## V6C5 (space group P3112)
DFT (r2SCAN) results
net moment: 0.00 μB/atom

## Hf2SiB (space group I41md, no. 109)
DFT (r2SCAN) results
net moment: 0.00 μB/atom